At the r2SCAN level, an O atom (bonded to 2 Ga and 1 Zn; 2.82 Å from the defect) at interstitial H (charge -1; as H on metal; nearest metals Ga at 1.6 Å, Zn at 1.8 Å, Ga at 2.9 Å, Ga at 3.2 Å and Zn at 3.2 Å) in amorphous gallium-zinc oxide (2:1 Ga:Zn) (remark: such values missed their lab check; a learned potential made the glass; usually not the lowest form at this charge) shows a quadrupole coupling C_Q of ¹⁷O of 5.09 MHz and a field-gradient asymmetry η of 0.31.
According to r2SCAN, an O atom (bonded to 1 In and 3 Zn at 1.98 to 2.13 Å) in amorphous indium-zinc oxide (1:3 In:Zn) (no defects, quench #5) (remark: such values missed their lab check; a learned potential made the glass) has a quadrupole coupling C_Q of ¹⁷O of -3.71 MHz and a field-gradient asymmetry η of 0.85.
According to HSE06 on r2SCAN geometries, an O atom (bonded to 1 In and 2 Ga at 1.86 to 2.09 Å) in amorphous In-Ga-Zn oxide (In:Ga:Zn = 3:2:1) (defect-free, quenched sample 5) (remark: such values missed their lab check; a learned potential made the glass) has a quadrupole coupling C_Q of ¹⁷O of 4.99 MHz.
According to r2SCAN, an O atom (bonded to 3 Ga; 2.80 Å from the defect) at an O vacancy holding two H (charge 0; as two H on metals; the missing O was bonded to 1 In and 2 Ga; nearest metals Ga at 1.8 Å, In at 2.2 Å, Ga at 2.4 Å, Ga at 3.4 Å and Ga at 3.8 Å) in amorphous phase of In-Ga-Zn-O with 2:3:1 cation stoichiometry (remark: such values missed their lab check; a learned potential made the glass) has a quadrupole coupling C_Q of ¹⁷O of 5.61 MHz and a field-gradient asymmetry η of 0.12.
According to HSE06 on r2SCAN geometries, an O atom (bonded to 3 In and 1 Zn; 3.65 Å from the defect) at an O vacancy with one H 4.1 Å away (charge -1; as H on metal; the missing O was bonded to 3 In and 1 Ga; the metals nearest to the vacant site are In at 1.6 Å, In at 1.7 Å, In at 2.5 Å, In at 3.3 Å and In at 3.4 Å) in amorphous phase of In-Ga-Zn-O with 4:1:1 cation stoichiometry (remark: such values missed their lab check; a learned potential made the glass; it may ionize in a larger cell; metals trap two of the electrons, and in HSE06 such forms are almost never as stable as charge +1) has a quadrupole coupling C_Q of ¹⁷O of 2.69 MHz.
According to HSE06 on r2SCAN geometries, an O atom (bonded to 3 Ga; 2.88 Å from the defect) at an O vacancy (charge +2; the missing O was bonded to 1 In and 2 Ga; nearest metals Ga at 2.6 Å, In at 2.6 Å, Ga at 2.8 Å, Ga at 3.0 Å and Ga at 3.2 Å) in amorphous phase of In-Ga-Zn-O with 1:4:1 cation stoichiometry (remark: such values missed their lab check; a learned potential made the glass) has a quadrupole coupling C_Q of ¹⁷O of 5.19 MHz.
At the r2SCAN level, an O atom (bonded to 1 In, 1 Ga and 2 Zn; 2.90 Å from the defect) at an O vacancy holding one H (charge -1; as H on metal; the missing O was bonded to 1 In and 2 Zn; nearest metals Zn at 1.8 Å, In at 1.9 Å, Zn at 1.9 Å, In at 3.1 Å and Ga at 3.5 Å) in amorphous phase of In-Ga-Zn-O with 3:1:2 cation stoichiometry (remark: such values missed their lab check; a learned potential made the glass; it may ionize in a larger cell; metals trap two of the electrons, and in HSE06 such forms are almost never as stable as charge +1; the sign means little, as η is near 1) shows a quadrupole coupling C_Q of ¹⁷O of -2.39 MHz and a field-gradient asymmetry η of 0.93.
At the r2SCAN level, an O atom (bonded to 1 Ga and 3 Zn; 3.24 Å from the defect) at interstitial H (charge -1; as a hydroxyl; nearest metals Ga at 2.3 Å, Zn at 2.4 Å, Ga at 2.6 Å, Ga at 2.7 Å and Zn at 2.8 Å) in amorphous Ga-Zn oxide (Ga:Zn = 1:2) (remark: such values missed their lab check; a learned potential made the glass; it may ionize in a larger cell; metals trap two of the electrons, and in HSE06 such forms are almost never as stable as charge +1) shows a quadrupole coupling C_Q of ¹⁷O of 2.79 MHz and a field-gradient asymmetry η of 0.57.
According to HSE06 on r2SCAN geometries, an O atom (bonded to 4 In; 2.95 Å from the defect) at an O vacancy holding two H (charge 0; as two H on metals; the missing O was bonded to 3 In; nearest metals In at 1.8 Å, In at 2.2 Å, In at 2.3 Å, In at 3.1 Å and In at 3.3 Å) in amorphous indium-zinc oxide (5:1 In:Zn) (remark: such values missed their lab check; a learned potential made the glass; includes a lasting rearrangement of the glass) has a quadrupole coupling C_Q of ¹⁷O of 1.95 MHz.
At the HSE06 on r2SCAN geometries level, an O atom (bonded to 3 In; 3.44 Å from the defect) at an O vacancy (charge 0; the missing O was bonded to 1 In and 2 Ga; nearest metals In at 1.3 Å, Ga at 1.6 Å, In at 3.5 Å, Ga at 3.5 Å and Ga at 3.5 Å) in amorphous indium-gallium oxide (1:1 In:Ga) (remark: such values missed their lab check; a learned potential made the glass; includes a lasting rearrangement of the glass) shows a quadrupole coupling C_Q of ¹⁷O of 5.46 MHz.
According to r2SCAN, an O atom (bonded to 4 In and 1 Zn; 2.88 Å from the defect) at an O vacancy with one H 2.3 Å away (charge -1; as H on metal; the missing O was bonded to 2 In and 1 Ga; the metals nearest to the vacant site are Ga at 1.4 Å, In at 1.8 Å, In at 2.2 Å, Ga at 3.3 Å and Zn at 3.5 Å) in a-InGaZnO$_{4}$ (cooling rate 3 K/ps) (remark: such values missed their lab check; a learned potential made the glass; metals trap two of the electrons, and in HSE06 such forms are almost never as stable as charge +1) has a quadrupole coupling C_Q of ¹⁷O of 2.56 MHz and a field-gradient asymmetry η of 0.67.
At the r2SCAN level, an O atom (bonded to 2 In and 2 Ga at 2.01 to 2.34 Å) in amorphous phase of In-Ga-Zn-O with 1:2:1 cation stoichiometry (no defects, quench #7) (remark: such values missed their lab check; a learned potential made the glass; the sign means little, as η is near 1) shows a quadrupole coupling C_Q of ¹⁷O of -1.74 MHz and a field-gradient asymmetry η of 0.92.
At the HSE06 on r2SCAN geometries level, an O atom (bonded to 3 In at 2.06 to 2.13 Å) in amorphous indium-zinc oxide (2:1 In:Zn) (no defects, quench #3) (remark: such values missed their lab check; a learned potential made the glass) shows a quadrupole coupling C_Q of ¹⁷O of 5.87 MHz.
According to HSE06 on r2SCAN geometries, an O atom (bonded to 1 In and 2 Ga; 2.23 Å from the defect) at an O vacancy with one H 2.7 Å away (charge -1; as H on metal; the missing O was bonded to 1 In and 2 Ga; the metals nearest to the vacant site are Ga at 0.8 Å, In at 2.3 Å, Ga at 2.8 Å, Ga at 3.2 Å and Ga at 3.5 Å) in amorphous indium-gallium oxide (1:2 In:Ga) (remark: such values missed their lab check; a learned potential made the glass; metals trap two of the electrons, and in HSE06 such forms are almost never as stable as charge +1) has a quadrupole coupling C_Q of ¹⁷O of 5.75 MHz.
According to LAK on r2SCAN geometries, an O atom (bonded to 2 In and 2 Zn; 3.57 Å from the defect) at an O vacancy (charge 0; the missing O was bonded to 3 In; nearest metals In at 1.9 Å, In at 2.0 Å, In at 2.6 Å, Ga at 2.7 Å and Ga at 3.2 Å) in amorphous phase of In-Ga-Zn-O with 2:1:3 cation stoichiometry (remark: such values missed their lab check; a learned potential made the glass) has a quadrupole coupling C_Q of ¹⁷O of -1.67 MHz.
According to HSE06 on r2SCAN geometries, an O atom (bonded to 1 In and 3 Zn at 1.93 to 2.12 Å) in amorphous In-Ga-Zn oxide (In:Ga:Zn = 1:1:4) (defect-free, quenched sample 5) (remark: such values missed their lab check; a learned potential made the glass) has a quadrupole coupling C_Q of ¹⁷O of 3.58 MHz.
At the LAK on r2SCAN geometries level, an O atom (bonded to 3 Ga; 2.63 Å from the defect) at interstitial H (charge -1; as H on metal; nearest metals Ga at 1.5 Å, Ga at 2.5 Å, Ga at 2.8 Å, Ga at 3.0 Å and Ga at 3.2 Å) in Ga$_{2}$O$_{3}$ in the amorphous state (remark: such values missed their lab check; a learned potential made the glass; usually not the lowest form at this charge; includes a lasting rearrangement of the glass) shows a quadrupole coupling C_Q of ¹⁷O of 3.26 MHz.
At the HSE06 on r2SCAN geometries level, an O atom (bonded to 3 In and 1 Zn; 3.78 Å from the defect) at an O vacancy holding one H (charge -1; as H on metal; the missing O was bonded to 1 Ga and 3 Zn; nearest metals Zn at 1.5 Å, Ga at 1.7 Å, Zn at 2.0 Å, Zn at 2.3 Å and Ga at 3.4 Å) in amorphous phase of In-Ga-Zn-O with 1:3:6 cation stoichiometry (remark: such values missed their lab check; a learned potential made the glass; metals trap two of the electrons, and in HSE06 such forms are almost never as stable as charge +1) shows a quadrupole coupling C_Q of ¹⁷O of 4.14 MHz.
At the HSE06 on r2SCAN geometries level, an O atom (bonded to 3 Ga; 3.16 Å from the defect) at an O vacancy holding one H (charge -1; as H on metal; the missing O was bonded to 3 Ga; nearest metals Ga at 1.8 Å, Ga at 1.8 Å, Ga at 2.6 Å, Ga at 3.4 Å and Ga at 3.5 Å) in amorphous indium-gallium oxide (1:5 In:Ga) (remark: such values missed their lab check; a learned potential made the glass; metals trap two of the electrons, and in HSE06 such forms are almost never as stable as charge +1; includes a lasting rearrangement of the glass) shows a quadrupole coupling C_Q of ¹⁷O of 5.40 MHz.
According to HSE06 on r2SCAN geometries, an O atom (bonded to 1 In and 2 Ga; 3.82 Å from the defect) at interstitial H (charge +1; as a hydroxyl; nearest metals Ga at 2.5 Å, Ga at 2.5 Å, Zn at 2.6 Å, In at 2.7 Å and In at 2.7 Å) in amorphous phase of In-Ga-Zn-O with 2:1:2 cation stoichiometry (remark: such values missed their lab check; a learned potential made the glass; includes a lasting rearrangement of the glass) has a quadrupole coupling C_Q of ¹⁷O of 5.53 MHz.
According to HSE06 on r2SCAN geometries, an O atom (bonded to 2 In and 1 Ga; 3.71 Å from the defect) at interstitial H (charge -1; as a hydroxyl; nearest metals Ga at 2.4 Å, In at 2.5 Å, In at 2.7 Å, In at 2.7 Å and In at 2.8 Å) in amorphous indium-gallium oxide (2:1 In:Ga) (remark: such values missed their lab check; a learned potential made the glass; metals trap two of the electrons, and in HSE06 such forms are almost never as stable as charge +1) has a quadrupole coupling C_Q of ¹⁷O of -4.49 MHz.
According to HSE06 on r2SCAN geometries, an O atom (bonded to 3 Ga; to 4 Ga without the defect; 1.37 Å from the defect) at an O vacancy with one H 3.9 Å away (charge +1; as H on metal; the missing O was bonded to 3 Ga; the metals nearest to the vacant site are Ga at 1.8 Å, Ga at 2.1 Å, Ga at 2.4 Å, Ga at 2.9 Å and Ga at 3.2 Å) in amorphous gallium-zinc oxide (5:1 Ga:Zn) (remark: such values missed their lab check; a learned potential made the glass) has a quadrupole coupling C_Q of ¹⁷O of 5.37 MHz.
At the r2SCAN level, an O atom (bonded to 2 Ga and 1 Zn; 3.11 Å from the defect) at interstitial H (charge -1; as a hydroxyl; nearest metals Ga at 2.3 Å, Zn at 2.4 Å, Zn at 2.6 Å, Zn at 2.7 Å and Zn at 2.9 Å) in amorphous Ga-Zn oxide (Ga:Zn = 1:1) (remark: such values missed their lab check; a learned potential made the glass; metals trap two of the electrons) shows a quadrupole coupling C_Q of ¹⁷O of 4.97 MHz and a field-gradient asymmetry η of 0.14.
At the LAK on r2SCAN geometries level, an O atom (bonded to 1 Ga and 2 Zn; to 1 Ga and 3 Zn without the defect; 2.64 Å from the defect) at an O vacancy holding one H (charge -1; as H on metal; the missing O was bonded to 4 Zn; nearest metals Zn at 1.6 Å, Zn at 1.8 Å, Zn at 2.1 Å, Zn at 2.3 Å and Zn at 3.1 Å) in amorphous gallium-zinc oxide (1:5 Ga:Zn) (remark: such values missed their lab check; a learned potential made the glass; it may ionize in a larger cell; metals trap two of the electrons, and in HSE06 such forms are almost never as stable as charge +1) shows a quadrupole coupling C_Q of ¹⁷O of 4.26 MHz.
At the HSE06 on r2SCAN geometries level, an O atom (bonded to 1 In and 2 Zn at 1.91 to 2.09 Å) in amorphous In-Ga-Zn oxide (In:Ga:Zn = 3:1:1) (defect-free, quenched sample 8) (remark: such values missed their lab check; a learned potential made the glass) shows a quadrupole coupling C_Q of ¹⁷O of 5.09 MHz.
According to HSE06 on r2SCAN geometries, an O atom (bonded to 2 Ga and 2 Zn; 3.43 Å from the defect) at interstitial H (charge -1; as a hydroxyl; nearest metals Zn at 2.4 Å, Ga at 2.4 Å, In at 2.7 Å, Zn at 2.8 Å and Zn at 2.8 Å) in amorphous phase of In-Ga-Zn-O with 1:3:2 cation stoichiometry (remark: such values missed their lab check; a learned potential made the glass; metals trap two of the electrons, and in HSE06 such forms are almost never as stable as charge +1; the sign means little, as η is near 1) has a quadrupole coupling C_Q of ¹⁷O of 1.88 MHz.
At the LAK on r2SCAN geometries level, an O atom (bonded to 2 In and 2 Zn; 2.96 Å from the defect) at an O vacancy with one H 2.0 Å away (charge -1; as H on metal; the missing O was bonded to 3 In and 1 Zn; the metals nearest to the vacant site are Zn at 1.5 Å, In at 2.0 Å, In at 2.3 Å, In at 2.8 Å and In at 3.0 Å) in amorphous indium-zinc oxide (1:1 In:Zn) (remark: such values missed their lab check; a learned potential made the glass; it may ionize in a larger cell; metals trap two of the electrons, and in HSE06 such forms are almost never as stable as charge +1) shows a quadrupole coupling C_Q of ¹⁷O of 1.37 MHz.
According to r2SCAN, an O atom (bonded to 2 In and 2 Zn at 1.90 to 2.17 Å) in amorphous In-Zn oxide (In:Zn = 1:2) (defect-free, quenched sample 4) (remark: such values missed their lab check; a learned potential made the glass) has a quadrupole coupling C_Q of ¹⁷O of -2.06 MHz and a field-gradient asymmetry η of 0.59.
At the LAK on r2SCAN geometries level, an O atom (bonded to 3 In; 2.87 Å from the defect) at two interstitial H from a split H2 (charge 0; as one H on metal and a hydroxyl; the metals nearest to either H are In at 1.9 Å, In at 2.1 Å, In at 2.6 Å, In at 2.6 Å and In at 3.1 Å) in In$_{2}$O$_{3}$ in the amorphous state (remark: such values missed their lab check; a learned potential made the glass; includes a lasting rearrangement of the glass) shows a quadrupole coupling C_Q of ¹⁷O of 4.98 MHz.
According to LAK on r2SCAN geometries, an O atom (bonded to 4 In; 2.69 Å from the defect) at an O vacancy holding one H (charge -1; as H on metal; the missing O was bonded to 4 In; nearest metals In at 2.0 Å, In at 2.4 Å, Zn at 2.6 Å, In at 2.8 Å and In at 2.8 Å) in amorphous phase of In-Ga-Zn-O with 10:1:1 cation stoichiometry (remark: such values missed their lab check; a learned potential made the glass; it may ionize in a larger cell; metals trap two of the electrons, and in HSE06 such forms are almost never as stable as charge +1; includes a lasting rearrangement of the glass; the sign means little, as η is near 1) has a quadrupole coupling C_Q of ¹⁷O of -1.75 MHz.
At the HSE06 on r2SCAN geometries level, an O atom (bonded to 2 In and 1 Ga at 1.85 to 2.09 Å) in amorphous indium-gallium oxide (3:1 In:Ga) (no defects, quench #7) (remark: such values missed their lab check; a learned potential made the glass) shows a quadrupole coupling C_Q of ¹⁷O of -3.93 MHz.